formula  system  theory  Hirshfeld charge on the Nb atom [e]  least positive Hirshfeld charge on one Cl atom [e]  most positive Hirshfeld charge on one Cl atom [e]  Hirshfeld charge on the isopropoxo ligand [e]
gaseous NbCl4(OiPr)  name: tetrachloro(isopropoxo)niobium  ωB97X-D3(BJ)  0.78  -0.24  -0.16  -0.03